reaction Ru(C2H5)(Cp)* → Ru(Cp)* + C2H5* on Ru(10-11); rev-vdW-DF2 (remark: the barrier may be too low, as DFT didn't follow the whole path; the barrier may be far too high, as the path may not begin at the reactant's lowest pose); d(Ru–C) at the transition state for the bond being cleaved 2.78 Å; imaginary frequency of the transition state (magnitude, rigid slab) 51 cm-1; net Bader charge of the adsorbate at the transition state -0.51 e; ZPE correction to the forward barrier -0.04 eV